HSE06 predicts that FeMn5 [P1] has a volume of 10.1 Å3/atom.